At the HSE06 with spin-orbit coupling level, HgAs2O6 in P-31m shows a minimum direct gap minus fundamental gap from HSE06 with spin-orbit coupling of 0.87 eV and a HSE06 energy gap without minus with spin-orbit interaction of 0.06 eV. At the HSE06 with spin-orbit coupling level, PbLuAgF6 in P-6 shows a minimum direct gap minus fundamental gap from HSE06 with spin-orbit coupling of 0.07 eV and a HSE06 energy gap without minus with spin-orbit interaction of 0.22 eV. At the HSE06 with spin-orbit coupling level, Cs2NaLaAs2 in Ibam shows a minimum direct gap minus fundamental gap from HSE06 with spin-orbit coupling of 0.06 eV and a HSE06 energy gap without minus with spin-orbit interaction of 0.01 eV. According to HSE06 with spin-orbit coupling, BiTeI (bismuth telluroiodide) in C2/m has a minimum direct gap minus fundamental gap from HSE06 with spin-orbit coupling of 0.15 eV and a HSE06 energy gap without minus with spin-orbit interaction of 0.72 eV. At the HSE06 with spin-orbit coupling level, Tl3TaSe4 (thallium tantalum selenide) in I-43m shows a minimum direct gap minus fundamental gap from HSE06 with spin-orbit coupling of 0.11 eV and a HSE06 energy gap without minus with spin-orbit interaction of 0.43 eV. According to HSE06 with spin-orbit coupling, BaCuSb in P6_3/mmc has a minimum direct gap minus fundamental gap from HSE06 with spin-orbit coupling of 0.44 eV and a HSE06 energy gap without minus with spin-orbit interaction of 0.18 eV. According to HSE06 with spin-orbit coupling, hexagonal rubidium antimonide in P6_3/mmc has a minimum direct gap minus fundamental gap from HSE06 with spin-orbit coupling of 0.06 eV and a HSE06 energy gap without minus with spin-orbit interaction of 0.05 eV. At the HSE06 with spin-orbit coupling level, Hf3Se2S4 in C2/m shows a minimum direct gap minus fundamental gap from HSE06 with spin-orbit coupling of 0.69 eV and a HSE06 energy gap without minus with spin-orbit interaction of 0.08 eV.